According to PET-OMat-S (machine-learned potential), Ta2Se8I [I422] has a volume per atom of 28.4 Å^3/atom.
At the PET-OMat-S (machine-learned potential) level, ordered SnCdSe1.5Te0.5 [Pmmm] shows a volume per atom of 27.1 Å^3/atom.